Calculated properties

Task: estimate the DFT-HSE06 result for MnCsIO6 [P312, trigonal].
Answer: calculated bandgap energy 4.11 eV

Task: estimate the DFT-r2SCAN result for In2NiSc [Cmcm, orthorhombic].
Answer: ρ 7.29 g/cm³, energy relative to competing phases -18 meV atom⁻¹, E_coh 3.82 eV per atom and N(EF) 0.41 per eV per atom

Task: estimate the HSEsol result for PdK2As2 [Cmcm, orthorhombic].
Answer: calculated min. direct gap 1.63 eV, ρ 4.03 g/cm³ and energy relative to competing phases -90 meV atom⁻¹

Q: What does DFT-r2SCAN give for Os3Ta [Pm-3m, cubic]?
A: The ρ is 20.94 g/cm³, the E_coh is 8.23 eV per atom and the N(EF) is 0.97 per eV per atom.

Task: estimate the r²SCAN+rVV10 result for BeNaP [P63/mmc, hexagonal].
Answer: E_f -0.58 eV per atom

Q: What does DFT-PBE give for Pt2Mn3 [I4/mmm, tetragonal]?
A: The V/N is 14.2 Å³ per atom.

Q: What does r²SCAN+U give for Cr2VWO8 [C2/m]?
A: The total magnetic moment per atom is 0.58 Bohr magnetons per atom.

Q: What does DFT-r2SCAN give for Co2Si3 [P-3m1, trigonal]?
A: The E_f is -0.37 eV per atom.

Q: What does DFT-r2SCAN give for Fe2NbP2 [Pnma, orthorhombic]?
A: The E_f is -0.51 eV per atom.

Task: estimate the PBEsol+U+V (U and V by linear response) result for Mo2MnO4 [R-3m, rhombohedral] (element: Mo).
Answer: PBEsol+U+V max. site moment 4.08 Bohr magnetons

Task: estimate the DFT-HSE06 result for IrAsP [P21/c].
Answer: calculated min. direct gap 1.76 eV

Task: estimate the r²SCAN+U result for WMoF6 [P4/mmm].
Answer: energy of the lowest non-ferromagnetic order relative to the ferromagnetic state -103 meV per magnetic atom

Task: estimate the DFT-PBE result for SmMgZn4 [F-43m].
Answer: ρ 6.49 g/cm³ and N(EF) 0.29 per eV per atom

Q: What does DFT-r2SCAN give for ThMgAl [P-62m] (remark: the magnetic order is undecided)?
A: The maximum local moment m_max is 0.05 Bohr magnetons, the magnetisation μ0M is 0.02 T, the absolute value of the spin polarization at EF is 1 % and the energy of the lowest non-ferromagnetic order relative to the ferromagnetic state is 0.5 meV per magnetic atom.

Q: What does DFT-r2SCAN give for Fe4Ba4O9F2 [P2, monoclinic]?
A: The E_f is -2.51 eV per atom.

Task: estimate the r²SCAN+rVV10 result for CuKCl3 [Cmcm, orthorhombic].
Answer: E_f -1.35 eV per atom
Measurements on CuKCl3 (P21/c) find a formation enthalpy of -667 kJ/mol (single crystal, 298.15 K).

Q: What does DFT-PBE give for Yb3As2 [R-3, rhombohedral]?
A: The V/N is 25.9 Å³ per atom.

Task: estimate the DFT-r2SCAN result for Tl2C2O5 [C2].
Answer: total magnetic moment per atom 0.00 Bohr magnetons per atom

Q: What does r²SCAN+rVV10 give for Ba3Sb2B4Se10 [C2, monoclinic]?
A: The V/N is 27.6 Å³ per atom.

Q: What does r²SCAN+U+rVV10 give for CoB2O3F2 [R32, rhombohedral]?
A: The E_f is -2.36 eV per atom.

Task: estimate the DFT-HSE06 result for HgTl2O2 [Pnnm, orthorhombic].
Answer: calculated bandgap energy 1.31 eV

Task: estimate the DFT-r2SCAN result for CeBC [Cmcm, orthorhombic].
Answer: ρ 6.62 g/cm³, E_coh 6.40 eV per atom and N(EF) 0.56 per eV per atom

Q: What does DFT-r2SCAN give for Ag2PbGeS4 [Ama2]?
A: The V/N is 22.8 Å³ per atom.

Task: estimate the r²SCAN+D4 result for BiHg3Br3 [P31m].
Answer: V/N 32.0 Å³ per atom